First-principles data

According to r2SCAN+rVV10, the (110) surface plane of CdTl2GeTe4 in I-42m (remark: may be polar) has a surface energy of 0.5 J/m².
According to r2SCAN, the (110) surface plane of Al2Ge2O7 in C2/c has a surface energy of 1.3 J/m².
At the r2SCAN+rVV10 level, the (11-20) surface of ZnAl10O16 in R3m shows a surface energy of 2.1 J/m².
According to r2SCAN+rVV10, the (130) surface plane of AlLa2Ge2 in Immm has a surface energy of 1.1 J/m².
According to r2SCAN, the (112) surface plane of Cu4Ti3 in I4/mmm has a surface energy of 2.0 J/m².
At the r2SCAN+rVV10 level, the (001) surface plane of Ba3Si2As4 in C2/c shows a surface energy of 0.5 J/m².
At the r2SCAN level, the (010) surface plane of Pb3TlPd2 in Fmm2 shows a surface energy of 0.5 J/m².
According to r2SCAN, the (107) surface plane of Au4Cu3 in I4/mmm has a surface energy of 1.1 J/m².